DFT results

Crystal & Symmetry & Case & Method & ZT_max (n-type, T = 600 K, κ_ph scaled from 300 K) \\
\hline
hexagonal SrP & #189 & - & derived from AMSET without the carriers' screening of phonons (r2SCAN's bands fitted to HSE06's, with spin-orbit coupling), and from the phonons' Boltzmann equation (r2SCAN) & 0.119 \\
rhombohedral YBi3Te6 & #160 & - & derived from AMSET without the carriers' screening of phonons (r2SCAN's bands fitted to HSE06's, with spin-orbit coupling), and from the phonons' Boltzmann equation (r2SCAN+rVV10) & 0.467 \\
orthorhombic Sr3P4 & #43 & - & derived from AMSET without the carriers' screening of phonons (r2SCAN's bands fitted to HSE06's, with spin-orbit coupling), and from the phonons' Boltzmann equation (r2SCAN) & 0.432 \\
tetragonal HgBeSe2 & #122 & - & derived from AMSET without the carriers' screening of phonons (r2SCAN's bands fitted to HSE06's, with spin-orbit coupling), and from the phonons' Boltzmann equation (r2SCAN) & 0.221 \\
monoclinic AgIn2AsTe2 & #9 & temperature: 300 & derived from AMSET without the carriers' screening of phonons (r2SCAN's bands fitted to HSE06's, with spin-orbit coupling), and from the phonons' Boltzmann equation (r2SCAN+rVV10) & 0.398 \\
monoclinic BaCuSiTe3 & #7 & - & derived from AMSET without the carriers' screening of phonons (r2SCAN's bands fitted to HSE06's, with spin-orbit coupling), and from the phonons' Boltzmann equation (r2SCAN+rVV10) & 0.76 \\
aragonite CaCO3 & #62 & - & derived from AMSET without the carriers' screening of phonons (r2SCAN's bands fitted to HSE06's, with spin-orbit coupling), and from the phonons' Boltzmann equation (r2SCAN) & 0.046 \\
orthorhombic ordered CdSe0.75S0.25 & #31 & - & derived from AMSET without the carriers' screening of phonons (r2SCAN's bands fitted to HSE06's, with spin-orbit coupling), and from the phonons' Boltzmann equation (r2SCAN+rVV10) & 0.11 \\
CaBi2Se4 & R-3m & - & derived from AMSET without the carriers' screening of phonons (r2SCAN's bands fitted to HSE06's, with spin-orbit coupling), and from the phonons' Boltzmann equation (r2SCAN+rVV10) & 0.111 \\
MgBeSi2P4 & I-4 & - & derived from AMSET without the carriers' screening of phonons (r2SCAN's bands fitted to HSE06's, with spin-orbit coupling), and from the phonons' Boltzmann equation (r2SCAN) & 0.0764 \\
hexagonal ZnS & #180 & - & derived from AMSET without the carriers' screening of phonons (r2SCAN's bands fitted to HSE06's, with spin-orbit coupling), and from the phonons' Boltzmann equation (r2SCAN+rVV10) & 0.053 \\
tetragonal BaHfN2 & #129 & - & derived from AMSET without the carriers' screening of phonons (r2SCAN's bands fitted to HSE06's, with spin-orbit coupling), and from the phonons' Boltzmann equation (r2SCAN) & 0.098 \\
orthorhombic Sc2TeS2 & #71 & - & derived from AMSET without the carriers' screening of phonons (r2SCAN's bands fitted to HSE06's, with spin-orbit coupling), and from the phonons' Boltzmann equation (r2SCAN+rVV10) & 0.173 \\
rhombohedral InGeSe3 & #148 & temperature: 300 & derived from AMSET without the carriers' screening of phonons (r2SCAN's bands fitted to HSE06's, with spin-orbit coupling), and from the phonons' Boltzmann equation (r2SCAN+rVV10) & 0.154 \\
orthorhombic CsYZnTe3 & #63 & - & derived from AMSET without the carriers' screening of phonons (r2SCAN's bands fitted to HSE06's, with spin-orbit coupling), and from the phonons' Boltzmann equation (r2SCAN+rVV10) & 0.431 \\
sulvanite-type Cu3VTe4 & P-43m & - & derived from AMSET without the carriers' screening of phonons (r2SCAN's bands fitted to HSE06's, with spin-orbit coupling), and from the phonons' Boltzmann equation (r2SCAN+rVV10) & 0.716 \\
tetragonal ordered Mg0.5Cd0.5Se & #115 & - & derived from AMSET without the carriers' screening of phonons (r2SCAN's bands fitted to HSE06's, with spin-orbit coupling), and from the phonons' Boltzmann equation (r2SCAN) & 0.058 \\
wurtzite-derived Mg2PN3 & - & - & derived from AMSET without the carriers' screening of phonons (r2SCAN's bands fitted to HSE06's, with spin-orbit coupling), and from the phonons' Boltzmann equation (r2SCAN+rVV10) & 0.0338 \\
ZnIn2SnP4 & I-42m & - & derived from AMSET without the carriers' screening of phonons (r2SCAN's bands fitted to HSE06's, with spin-orbit coupling), and from the phonons' Boltzmann equation (r2SCAN+rVV10) & 0.0346 \\
orthorhombic CuIn3P2S2 & #42 & temperature: 300 & derived from AMSET without the carriers' screening of phonons (r2SCAN's bands fitted to HSE06's, with spin-orbit coupling), and from the phonons' Boltzmann equation (r2SCAN) & 0.0956 \\
monoclinic SrBiO3 & #14 & - & derived from AMSET without the carriers' screening of phonons (r2SCAN's bands fitted to HSE06's, with spin-orbit coupling), and from the phonons' Boltzmann equation (r2SCAN) & 0.183 \\
CsGaS2-mC16 & C2/c & - & derived from AMSET without the carriers' screening of phonons (r2SCAN's bands fitted to HSE06's, with spin-orbit coupling), and from the phonons' Boltzmann equation (r2SCAN) & 0.214 \\
rhombohedral ordered MgTe0.5Se0.5 & #160 & - & derived from AMSET without the carriers' screening of phonons (r2SCAN's bands fitted to HSE06's, with spin-orbit coupling), and from the phonons' Boltzmann equation (r2SCAN+rVV10) & 0.0366 \\